Computed values

formula; method; remark; result
B diffusion along the Σ = 9 (221)[1-10] symmetric tilt boundary in body-centered cubic W; r2SCAN; this method missed its lab check; "Em of interstitial B along [1-10] 1.23 eV; Em of interstitial B along [11-4] 2.42 eV"
B diffusion in bulk hcp Ru; PBEsol; the same calculation in r2SCAN missed its lab check; B interstitial migration energy barrier 1.81 eV
B diffusion in fcc Ir along the Σ3 (111) symmetric tilt grain boundary with tilt axis [1-10]; PBEsol; the same calculation in r2SCAN missed its lab check; "Em of interstitial B along [1-10] 1.88 eV; Em of interstitial B along [11-2] 1.88 eV"